Calculated properties

formula & system & functional & remark & Bader effective charge of xenon in the ground state [e] & final-state partial charge on Xe from Bader analysis, including the charge of the core hole [e] & screening electrons gained by the adsorbate with the core hole (Bader count, which overstates charge transfer) \\
\hline
bare, unpassivated (100) MgO & Xe atom (no bond to the surface) of reacted XeF2 (split into Xe (with no bond to the surface) and 2 × F (on Mg)), areal coverage of 0.71 per square nanometer & r2SCAN on r2SCAN+rVV10 geometries & other products may be lower & 0.00 & 0.94 & 0.07 \\